First-principles data

crystal	system	theory	remark	result
dimer-reconstructed Si(100)-(2×1) surface with each dimer atom capped by one F	etch step F2(g) → F (on a further Si) + F (on its neighbour Ge and a further Si), with the surface's Ge-Si parted (the first reaction of F2 near the Si-Ge dimer bond of (*Ge)2(*GeF)SiF; Ge in place of three of the site's Si neighbours), 1.18 nm² cell	r2SCAN+rVV10	-	ZPVE correction to the activation barrier from the adsorbed state -0.02 eV; zero-point energy correction to the transition-state energy, relative to the separated reactants 0.00 eV; zero-point energy contribution to the adsorption energy prior to reaction 0.03 eV; ZPE correction to the reaction energy (separated reactants → product) 0.05 eV
Si$_{0.5}$Ge$_{0.5}$(100) 2×1 with a single H bonded to each dimer atom	etch step H2O2(g) → H2O (near the surface, with no covalent bond to it) + O (on the site's own Ge and its neighbour Si), with the surface's Ge-Si (the named bond) parted (the first reaction of H2O2 near the Ge-Si dimer bond of (*Si)2(*SiH)GeH), at a site where one Si atom starts bonded to H at 1.49, Ge at 2.38, Ge at 2.39, Ge at 2.44 Å, 1.22 nm² cell	r2SCAN+rVV10	one random arrangement of the alloy	ZPVE correction to the activation barrier from the adsorbed state -0.05 eV; zero-point energy correction to the transition-state energy, relative to the separated reactants -0.01 eV; zero-point energy contribution to the adsorption energy prior to reaction 0.03 eV; ZPE correction to the reaction energy (separated reactants → product) 0.04 eV
α-quartz SiO$_2$(0001) with 9.7 OH per nm², all in geminal Si(OH)2 pairs	etch step (*O)2Si(OH)2 + HI(g) → (*O)2SiI(OH) + H2O(g) (HI replacing OH), 1.44 nm² cell	r2SCAN+rVV10	the saddle covers only a later part of the step	ZPVE correction to the activation barrier from the adsorbed state 0.13 eV; zero-point energy correction to the transition-state energy, relative to the separated reactants 0.16 eV
clean Ge(001)-2×1 with +1.5% in-plane biaxial strain	reaction SiH4(g) → SiH3* + H* (dissociative adsorption) at the two atoms of one dimer (bare Ge and bare Ge), 2.64 nm² cell	r2SCAN+rVV10	-	difference in zero-point energy between the transition state and the adsorbed state -0.05 eV; zero-point energy correction to the transition-state energy relative to the separated reactants -0.02 eV; ZPE contribution to the adsorption energy of the precursor state before reaction 0.03 eV; ZPE correction to the reaction energy, separated reactants → product 0.04 eV
Si(001)-(2×1) with all other surface sites capped by H	reaction Si2H6(g) → SiH3* + SiH3* (dissociative adsorption; SiH3 goes to the P atom and SiH3 to the Si atom) at the two atoms of one dimer (bare Si and bare P), 2.36 nm² cell	r2SCAN+rVV10	-	difference in zero-point energy between the transition state and the adsorbed state -0.06 eV; zero-point energy correction to the transition-state energy relative to the separated reactants -0.03 eV; ZPE contribution to the adsorption energy of the precursor state before reaction 0.03 eV; ZPE correction to the reaction energy, separated reactants → product 0.05 eV
a-Si$_3$N$_4$ with coverages of 4.3 nm⁻² for F and 4.3 nm⁻² for NH	etch step (*N)2SiF2 + HF(g) + H2O(g) → (*N)SiF3 + *NH + H2O(g) (HF breaking the Si-N back bond, with H2O as the proton's relay; once the site has reacted with 1 HF), at the Si that starts bonded to F at 1.58, F at 1.58, N at 1.72 and N at 1.74 Å, whose 1.72 Å bond breaks, 1.16 nm² cell	r2SCAN+rVV10	one patch of a glass that a learned potential made; one site of one small amorphous model; the saddle covers only part of the step; the surface is metastable, as it has a lower form	change in zero-point energy from the adsorbed reactant to the transition state -0.07 eV; ZPE correction to the transition-state energy relative to the separated reactants 0.10 eV